Simulation summary

Ba6CdAu (I4/mmm) was studied in HSE06 hybrid DFT, where its density of electronic states g(E) within roughly 0.2 eV on either side of the Fermi level equals 1.075 states/eV per atom.
ordered Hf0.5Zr1.5SnAs (P3m1) was studied in r2SCAN+SOC, where its density of electronic states g(E) within roughly 0.2 eV on either side of the Fermi level equals 0.679 states/eV per atom.
C2 Sc1 (C2/c) was studied in r2SCAN+SOC, where its density of electronic states g(E) within roughly 0.2 eV on either side of the Fermi level equals 0.253 states/eV per atom.
Cu3Pd3In2SnSb (Pm) (+1.5% biaxial strain in the (001) plane) was studied in BEEF-vdW, where its density of electronic states g(E) within roughly 0.2 eV on either side of the Fermi level equals 0.293 states/eV per atom.